Crystal & System & Method & Remark & E$_{B}$(Si 2p3/2) (E$_{F}$ = 0, calibrated to one experimental line) [eV] \\
\hline
bare TiN(100) & Si atom (bonded to 2 N and 2 C) of intact adsorbed SiMe2(NMe2)2, coverage 0.86 per nm² & PBEsol ΔSCF on r²SCAN+rVV10 geometries & its lab check passed, but had no case like this; the hole is probably overscreened in this small cell & 102.90 \\